First-principles data

r2SCAN predicts that Nb11WB12O (Pm) (treated as non-magnetic) has a heat of formation of -0.8 eV per atom.